Computed values

When rhombohedral CuLuO$_{2}$ [R$\bar{3}$m] is calculated with PBEsol, the wavenumber of the lowest-lying optical phonon at the Brillouin zone centre (negative if imaginary) is 107.2 cm⁻¹.